First-principles data

crystal, space group, case, observed, theory, remark, surface energy σ [J/m^2]
NbTiO₄, #113, "(100) surface plane, film 9.5 angstroms in thickness", -, DFT (PBE), -, 0.6
sodium bismuth sulfide, #166, "(112̄0) surface plane, film 4.1 angstroms in thickness", -, rSCAN, doubtful: it includes the strain energy of another functional's geometry, 0.3
Al₄CuRu, #166, "(112̄0) surface plane, film 4.1 angstroms in thickness", -, revPBE, doubtful: it includes the strain energy of another functional's geometry, 1.3
NbHf₅C₆, #12, "(010) surface plane, film 4.9 angstroms in thickness", -, DFT (PBE), -, 3.6
PtRhO₄, #65, "(010) surface plane, film 12.8 angstroms in thickness", -, WC, doubtful: it includes the strain energy of another functional's geometry, 1.1
WTa₂, #123, "(110) surface plane, film 9.2 angstroms in thickness", -, MACE-MPA-0 (machine-learned potential), -, 2.6
Mg₂Ge₃O₈, #12, "(100) surface plane, film 14.6 angstroms in thickness", -, DFT (PBEsol), -, 0.9
titanium dioxide-II, #60, "(001) surface plane, film 4.9 angstroms in thickness", "TiO2 (rutile, P42/mnm): mean surface energy = 2.2 J/m² (surface enthalpy)", MACE-MPA-0 (machine-learned potential), -, 0.7